Simulation summary

With revPBE, we obtain for MnRhNiSn (F-43m) (+2% biaxial strain in the (111) plane) a density of states within about 0.2 eV of the Fermi level of 0.752 states/eV per atom, a mean Fermi velocity of 4.102 10⁵ m/s, a spin polarisation near the Fermi level of -33.92 % and a largest spin moment on one atom of 3.674 μB. Calculations on PbAgN (P6_3mc) (keeping the AgSnN lattice) with PBEsol (remark: doubtful) yield a density of states within about 0.2 eV of the Fermi level of 0.102 states/eV per atom. With PBEsol, we obtain for YbNiSb (F-43m) a density of states within about 0.2 eV of the Fermi level of 0.999 states/eV per atom, a mean Fermi velocity of 3.122 10⁵ m/s, a shear modulus (Hill average) of 38.61 GPa, a Young's modulus (Hill average) of 99.89 GPa, an elastic constant C11 of 171.9 GPa and an elastic constant C12 of 35.00 GPa. Calculations on delta-WN (P-6m2) with PBE yield a density of states within about 0.2 eV of the Fermi level of 0.517 states/eV per atom and a mean Fermi velocity of 6.999 10⁵ m/s. Calculations on CdB4Ge (Pmmm) with PBEsol yield a density of states within about 0.2 eV of the Fermi level of 0.254 states/eV per atom. With PBE, we obtain for CsHg4As3 (P4/mmm) a density of states within about 0.2 eV of the Fermi level of 0.359 states/eV per atom. With PBE, we obtain for Ge7C (P-43m) a density of states within about 0.2 eV of the Fermi level of 0.095 states/eV per atom. Calculations on cubic zirconium(III) nitride (+2% equibiaxial strain in (001), other strain components zero) with PBEsol yield a density of states within about 0.2 eV of the Fermi level of 0.341 states/eV per atom, a mean Fermi velocity of 9.892 10⁵ m/s, an energy relative to the unstrained cell of 19.01 meV/atom and a mean in-plane stress, positive in tension of 12.27 GPa. With PBE, we obtain for LuSi2 (P6/mmm) (+1.5% biaxial strain in the (0001) plane) a density of states within about 0.2 eV of the Fermi level of 0.515 states/eV per atom, a mean Fermi velocity of 7.142 10⁵ m/s, an energy relative to the unstrained cell of 4.238 meV/atom and a mean in-plane stress, positive in tension of 2.800 GPa. Calculations on MoWN2I2 (P-6m2) (under 5 GPa) with PBE yield a density of states within about 0.2 eV of the Fermi level of 0.382 states/eV per atom. Calculations on Co4Rh (R-3m) ([0001] axis strained uniaxially by +1.5%) with PBE yield a density of states within about 0.2 eV of the Fermi level of 1.214 states/eV per atom, a spin polarisation near the Fermi level of -50.14 % and a largest spin moment on one atom of 1.779 μB. Calculations on NaAl2As2 (R-3m) (on the lattice of NaSn2As2) with LDA yield a density of states within about 0.2 eV of the Fermi level of 0.288 states/eV per atom.